DFT results

r²SCAN gives monoclinic PbCu<sub>6</sub>Pt<sub>2</sub>Sr<sub>4</sub>As<sub>7</sub> (Cm) (middle pair) a closest separation of the Pb atom pair of 4.441 Å.
HSE06 gives monoclinic PbY<sub>7</sub>Ca<sub>4</sub>O<sub>16</sub> (Cm) (close pair) a closest separation of the Pb atom pair of 3.465 Å.
HSE06 gives monoclinic Li<sub>8</sub>PbNa<sub>7</sub>S<sub>8</sub> (Cm) (far pair) a closest separation of the Pb atom pair of 5.176 Å.
r²SCAN gives monoclinic Al<sub>4</sub>PbTi<sub>11</sub>O<sub>2</sub> (Pm) (close pair) a closest separation of the Pb atom pair of 3.009 Å.
r²SCAN gives triclinic PbIn<sub>7</sub>O<sub>12</sub> (P1) (close pair) a closest separation of the Pb atom pair of 3.495 Å.
r²SCAN predicts that monoclinic PbRh<sub>8</sub>Ge<sub>5</sub>Si<sub>2</sub> (Pm) (far pair) has a closest separation of the Pb atom pair of 5.657 Å.
r²SCAN gives orthorhombic PbAl<sub>7</sub>Ir<sub>4</sub>Ta<sub>4</sub> (Fmm2) (close pair) a closest separation of the Pb atom pair of 3.106 Å.
HSE06 gives Mg5PbGe6O18 (C2/c) (far pair) a closest separation of the Pb atom pair of 5.809 Å.